compound  symmetry  case  functional  remark  ballistic conductance per unit width G/W [G₀/nm]  ballistic conductance per unit area [×10¹⁵ S/m²]  (G_bal/A)/(G_bal/A)_bulk  conductivity ratio σ/σ_bulk assuming equal, constant relaxation times
Mo3Si  Pm-3n  free-standing 0.74 nm thick (111) film, 11 atomic layers, both faces Si-terminated, 300 K, current along [1-21]  PBEsol + non-self-consistent spin-orbit coupling on rescaled r²SCAN geometries  not checked against measurements  3.06  0.322  0.416  0.104